According to DFT-r2SCAN, Ga substituting for Sn (8-fold site) in Ni6Cu4Sn3Bi (Cm) (1 in 9) has a mean density of states in a window of roughly ±0.4 eV centred on E_F of 0.512 states/eV per atom. According to DFT-r2SCAN, trigonal Co₄Ni₂Cu (P3m1) has a mean density of states in a window of roughly ±0.4 eV centred on E_F of 0.827 states/eV per atom, a spin polarization P close to the Fermi level of -67.35 % and a largest atomic spin magnetic moment of 1.929 μ_B.